Simulation summary

With r2SCAN, we obtain for Ta2AuNiCu2In2 (P-4m2) an E_form of 0.08 eV atom⁻¹.
Calculations on Rb4HfS4 (I-42m) with r2SCAN yield an E_form of -1.51 eV atom⁻¹.
With PET-OMat-S (machine-learned potential), we obtain for CdTiN2 (I41/amd) an E_form of -0.43 eV atom⁻¹.
Calculations on NpSb2 (P4/nmm) with PBEsol (remark: not the ground state) yield an E_form of -0.11 eV atom⁻¹.
With PET-OMAD-S (machine-learned potential), we obtain for AgIn5 (P4/mmm) an E_form of 0.00 eV atom⁻¹.
Calculations on B5P2AsSb2 (P1) (P1-ordered, unlike-pair fraction 44%) with MACE-MPA-0 (machine-learned potential) yield an E_form of 0.08 eV atom⁻¹.
With LDA, we obtain for BaSiCl6 (Fm-3m) an E_form of -1.72 eV atom⁻¹.
With r²SCAN+D3(BJ), we obtain for C8O4S2 (Pca21) an E_form of -0.13 eV atom⁻¹.
With r²SCAN+rVV10, we obtain for brownmillerite Sr2In2O5 (Ima2) (remark: doubtful: it includes the strain energy of another functional's geometry) an E_form of -2.44 eV atom⁻¹.
Calculations on Li2MgSiS2Te2 (C2) with PET-OMat-S (machine-learned potential) yield an E_form of -0.88 eV atom⁻¹.
Calculations on Sr2MgHg3 (Cm) with GAM (remark: doubtful: it includes the strain energy of another functional's geometry) yield an E_form of -0.01 eV atom⁻¹.
With PBEsol, we obtain for Ca2Pd2GaSn3 (Cm) an E_form of -0.72 eV atom⁻¹.